DFT results

* gas-phase formation of Ta(NH2NH)I4 and HI from TaI5 and N2H4 by protonolysis: PW6B95-D3(BJ)//ωB97X-D3(BJ) (remark: the same calculation in ωB97M-V missed its lab check on transition metals' reaction enthalpies) enthalpy of reaction at 298 K -27.4 kJ/mol
* individual Ta atom on a free-standing 1H-WS2 membrane with a defect cut from its upper face by removing one W and three S atoms bonded to it, where it lands from above: r²SCAN+rVV10 (remark: this method missed its lab check) height above the mid-plane of the sheet 0.29 angstrom
* NbCl5 adsorbed on bare Ir(111), coverage 0.98 per nm², intact: r²SCAN+rVV10 adsorption-induced deformation energy of the surface 0.35 eV, adsorbate deformation energy 3.25 eV, E_int between the deformed adsorbate and surface -6.84 eV, nonlocal correlation contribution to the adsorption energy (dispersion) -1.00 eV, ΔZPE_ads 0.03 eV, ω_max of the adsorbate (harmonic) 372 cm⁻¹
* amorphous SiO2 with 4.1 Si-CH3 per nm², etch step (*O)3Si(CH3) + H2O(g) → (*O)3Si(OH) + CH4(g) (H2O replacing CH3), at the Si that starts bonded to O at 1.61, O at 1.64, O at 1.66 and C at 1.84 Å, whose 1.84 Å bond breaks, 1.45 nm² cell: rev-vdW-DF2//r²SCAN+rVV10 (remark: r2SCAN+rVV10 missed its lab check on barriers; may include the release of crowding strain; one patch of a glass that a learned potential made; one site of one small amorphous model) reaction barrier measured from the adsorbed initial state 2.12 eV, transition state energy ETS referenced to the free reactants 1.74 eV, ΔE‡_rev (adsorbed products → TS) 2.99 eV
* formation of GeCl and SiH3Cl from GeCl2 and SiH3 via gas-phase abstraction: transition-state theory with Eckart tunneling on r²SCAN-D4//ωB97X-D3(BJ) (remark: overstated, as the saddle lies below the reactants) log₁₀[k∞(100 °C)/(cm³ molec⁻¹ s⁻¹)] -9.4, log₁₀[k∞(200 °C)/(cm³ molec⁻¹ s⁻¹)] -9.5, log₁₀[k∞(300 °C)/(cm³ molec⁻¹ s⁻¹)] -9.8, log₁₀[k∞(400 °C)/(cm³ molec⁻¹ s⁻¹)] -10.2
* surface-bound SiCl on the (0001) facet of ruthenium, 1.02 nm² cell: rev-vdW-DF2 work function of the adsorbate-covered surface at 7.9 per nm² 5.18 eV, average Bader charge per adsorbate at a coverage of 7.9 nm⁻² 0.46 e, work function of the adsorbate-covered surface at 8.8 per nm² 5.19 eV, average Bader charge per adsorbate at a coverage of 8.8 nm⁻² 0.47 e, work function of the adsorbate-covered surface at 9.8 per nm² 4.94 eV, average Bader charge per adsorbate at a coverage of 9.8 nm⁻² 0.50 e
* Si0.5Ge0.5(100)-(2×1) with its dimer atoms each bearing one H, etch step (*Ge)(*GeH)(*Si)SiH + H2O(g) → (*Ge)(*Si)SiH(OH) + *GeH2 (H2O breaking the Si-Ge dimer bond), at a site where one Si atom starts bonded to H at 1.49, Si at 2.36, Ge at 2.40, Ge at 2.45 Å, 1.22 nm² cell: ωB97M-V//r²SCAN+rVV10 (remark: r2SCAN+rVV10 missed its lab check on barriers; one random arrangement of the alloy) reaction barrier with respect to the adsorbed reactant 1.24 eV, apparent activation barrier relative to the separated reactants 1.05 eV, reverse activation energy 1.84 eV, overall energy barrier (largest energy rise from any state to any later state) 1.24 eV
* Si(100)-(2×1), with one H on each dimer atom, reaction SiH2I2 → SiH2I* + I* (opening one of the surface's Si-Si bonds), 1.18 nm² cell: HSE06-D3(BJ)//r²SCAN+rVV10 (remark: not checked against measurements) reaction energy with the products still adsorbed, referenced to the separated reactants -0.66 eV
* CCHCHCHC + O → CCHCHCC + OH reaction with all species adsorbed on Mo(110): harmonic transition-state theory on RPBE//rev-vdW-DF2 log10(kf/s⁻¹) at 200 °C, per site at unit coverages -5.4, log10(kf/s⁻¹) at 300 °C, per site at unit coverages -2.2, log10(kf/s⁻¹) at 400 °C, per site at unit coverages 0.1, lg(k_rev/s⁻¹) at 300 °C, site-normalised, unit coverages 4.7
* tungstenite (tungsten(IV) sulfide) (P6_3/mmc), tungsten vacancy, 2H polytype, at the measured lattice, charge 0, atom: S with 2 W at 2.34 to 2.39 Å, 2.4 Å from the defect: r²SCAN ΔSCF (remark: such values missed their lab check, which had only other elements) initial-state contribution to the S 2p core-level shift relative to the perfect crystal -0.75 eV
* gaseous AsMe2(SMe), name: (methanethiolato)dimethylarsine: r²SCAN-D4//ωB97X-D3(BJ) (remark: not checked against measurements; the ion is at best metastable) EA (adiabatic) -0.08 eV, vertical detachment energy (VDE) of the anion 1.02 eV
* gaseous AgBr, name: silver monobromide: CCSD(T)//ωB97X-D3(BJ) (remark: not checked against measurements; includes a large, rough spin-orbit shift) first adiabatic ionization energy 9.33 eV
* non-crystalline Ga-Zn oxide of metal composition Ga:Zn = 5:1, O atom (bonded to 2 Ga and 1 Zn; 2.80 Å from the defect) at an O vacancy holding one H (charge -1; as H on metal; the missing O was bonded to 3 Ga; nearest metals Ga at 1.3 Å, Ga at 2.0 Å, Ga at 2.4 Å, Ga at 3.0 Å and Ga at 3.5 Å): HSE06 on r²SCAN geometries (remark: such values missed their lab check; a learned potential made the glass; metals trap two of the electrons, and in HSE06 such forms are almost never as stable as charge +1) ¹⁷O quadrupole coupling C_Q (eQV_zz/h) 5.15 MHz
* gas-phase dissociation GeMe3(OH) → GeMe3 + OH: B2GP-PLYP-D3(BJ)//ωB97X-D3(BJ) (remark: not checked against measurements) BDE at 0 K 4.56 eV
* gas-phase bond cleavage in IrOCl3⁻ yielding IrOCl2 + Cl⁻: ωB97M-V//ωB97X-D3(BJ) (remark: not checked against measurements; a ground state's spin is unsure) energy change on dissociation at 0 K 2.28 eV
* unsaturated Ge bond with Ge_2Si back-bonds near the SiO2/Si0.25Ge0.75(001) interface, Si0.25Ge0.75 being strain-free, 0.5 Å into the Si0.25Ge0.75 from interface 2, total charge 0, reaction: Ge• + H2 → Ge-H + H: r²SCAN+rVV10 (remark: one path at one site in one model; the released atom ends up bonded, not free; more than one step, with one saddle converged; the same calculation in HSE06 missed its lab check) ΔETS vs. DB⁰ + H2(g) 1.33 eV
* isolated neutral Ca–Sr diatomic system, lowest electronic state found, relative to the separate atoms: scalar-relativistic PBE0 (remark: not checked against measurements) energy relative to the separated atoms at R = 0.25 Å 8213.8 eV, energy relative to the separated atoms at R = 0.3 Å 5392.5 eV, energy relative to the separated atoms at R = 0.35 Å 3758.6 eV, energy relative to the separated atoms at R = 0.4 Å 2634.5 eV, energy relative to the separated atoms at R = 0.45 Å 1864.8 eV, energy relative to the separated atoms at R = 0.5 Å 1362.9 eV
* gallium mononitride (GaN), gallium-site iron, in its lowest form at each charge: r2SCAN (remark: not checked against measurements) relaxation volume in charge state 0 0.9 Å^3, biaxial strain coefficient of the formation energy, (001) plane, tensile strain positive, charge state q = 0 -19 meV/%, dE_f/dε (uniaxial stress ∥ [100], tensile ε > 0, q = 0) -7 meV/%
* dissociation of FeOF into FeF and O in the gas phase: r²SCAN-D4//ωB97X-D3(BJ) (remark: not checked against measurements; a ground state's spin is unsure) BDE at 0 K 4.90 eV
* gaseous Ti(NH2)2(NMe2)2: PBE0-D3(BJ) d_min(Ti-N), central atom to ligand 1.882 angstrom, maximum centre–ligand Ti–N bond distance 1.905 angstrom, intrinsic atomic orbital charge on the central Ti 1.36 e, q_Bader(Ti), central atom 2.15 e
* (20-21)[1-210] STGB in hcp Re: RPBE (remark: not checked against measurements) work of separation 5.10 J/m^2
* gaseous SnF4(OH2), name: aquatetrafluorotin: ωB97X-D3(BJ) smallest tin–fluorine internuclear separation (central atom to ligand) 1.893 angstrom, center-to-ligand d_max(Sn–F) 1.904 angstrom, R_Sn–O 2.283 angstrom, smallest fluorine–tin–fluorine angle 99 degrees, max. bond angle F-Sn-F 118 degrees, smallest angle between Sn–F and Sn–O bonds at the same Sn atom 78 degrees
* YPt2Sn (P6_3/mmc), r2SCAN structure: LAK + Boltzmann transport with a constant mean free path (remark: not checked against measurements) transverse ordinary magnetoresistance Δρ/ρ0 (three-axis mean, B × mean free path = 100 T·nm) 1.3 %, transverse ordinary magnetoresistance Δρ/ρ0 (three-axis mean, B × mean free path = 1000 T·nm) 34 %, relative resistivity change from orbital motion in a longitudinal magnetic field, averaged over three axes at Bℓ = 100 T nm 0.92 %, relative resistivity change from orbital motion in a longitudinal magnetic field, averaged over three axes at Bℓ = 1000 T nm 25 %
* chlorine incorporated on the aluminum sublattice at the Σ5 (310) symmetric tilt grain boundary about [001] in CsCl-type NiAl, 1.29 solute atoms per nm²: LAK + Landauer transport (remark: the same calculation in r2SCAN missed its lab check on pure metals' clean boundaries; may not be converged) excess specific resistance relative to the clean boundary 0.2 fΩ m², area-specific resistance 0.795 fΩ m², average probability of electron reflection 44.2 %, ballistic Landauer conductance per unit area 0.5565 ×10¹⁵ S/m²
* ionizing electron–C2H5 collision producing CH3 + CH2⁺ + 2e in the gas phase, parent molecule: ethyl radical: ωB97M-V//ωB97X-D3(BJ) (remark: not checked against measurements) thermodynamic threshold (T = 0 K) 14.56 eV
* TiN(001)/a-SiO2/TiN(001) stack with 1.7 excess O nm⁻² and an interstitial H, 8.0 Å from the electrode's outer plane at interface 1, in the amorphous SiO2, 8.6×10¹³ per cm²: HSE06 (remark: one site in one model) defect charge q for the Fermi level at that of the electrode -1 e, defect-to-electrode electron transfer (Bader charge analysis) -0.50, nearest-neighbour distance of the H atom (H–Si) 1.47 angstrom, qB(H), the net Bader charge -0.69 e
* aluminium nitride (AlN), aluminum-site platinum, in its lowest form at each charge: HSE06 (remark: not checked against measurements) (+1/0) defect level above the top of the valence band 1.64 eV, pressure coefficient of the (+1/0) transition level relative to the valence band maximum 14 meV/GPa, pressure coefficient of the energy separation from the (+1/0) level up to the CBM 30 meV/GPa
* subsurface interstitial O under the Nb(110) surface, 1.6 O atoms/nm², most stable site 2.15 to 4.3 Å deep: r²SCAN+rVV10 on rescaled rev-vdW-DF2 geometries (remark: the same calculation in rev-vdW-DF2 missed its lab check on pure metals) reaction energy for H2O(g) → O(absorbed) + H2(g) (negative if exothermic) -2.00 eV, E − E(O on surface) 0.70 eV
* 4H-carborundum (P6_3mc), silicon-site gadolinium, on the 2a site with 4 C neighbours at a mean 1.88 Å: DD-RSH-CAM (remark: this method missed its lab check on levels) zero-phonon line (ZPL) for electron capture at q = 0 2.35 eV, relaxation energy E_rel (electron capture, initial charge 0) 0.50 eV, average phonon energy for electron capture in charge state 0 74 meV, lower bound on the electron–phonon coupling strength (Huang–Rhys S) for electron capture at defect charge 0 6.7, classical energy barrier to non-radiative electron capture by the defect in charge state 0 1.74 eV, PL peak position for radiative electron capture by the 0 charge state 1.86 eV
* Si–N bond-breaking reaction between NH3 and SiF3-NHSiH3 (silicon nitride in the cluster approximation) under aqueous conditions, 3 further explicit waters, etchant at 1 mol/L, associative path: ωB97M-V/C-PCM//B3LYP-D4 (remark: this method missed its lab check; the change with temperature is unreliable; ωB97M-V's Si-N barriers are far below those from measured etch rates) log10 of the reaction rate per bond in 1/s from the Eyring equation at 80 °C with 1 M etchant 4.0
* a-InGaZnO4 (low density, 5.53 g/cc), O atom (bonded to 2 In and 2 Zn; 2.82 Å from the defect) at an O vacancy holding one H (charge +1; as H on metal; the missing O was bonded to 1 In, 1 Ga and 2 Zn; nearest metals Ga at 1.9 Å, Zn at 2.0 Å, In at 2.3 Å, Zn at 2.6 Å and Ga at 3.5 Å): LAK on r²SCAN geometries (remark: such values missed their lab check; a learned potential made the glass) ¹⁷O quadrupole coupling C_Q (eQV_zz/h) 2.05 MHz
* the gas-phase dissociation InCl2(OH2) → InCl(OH2) + Cl: r²SCAN-D4//ωB97X-D3(BJ) (remark: not checked against measurements) BDE at 0 K 2.31 eV